Computed values

At the r2SCAN level, Fe2Co3Ga in P-3m1 shows an enthalpy of formation of -0.25 eV atom⁻¹.
According to r2SCAN, Ba3V2O7 in I4/mmm has an enthalpy of formation of -2.96 eV atom⁻¹.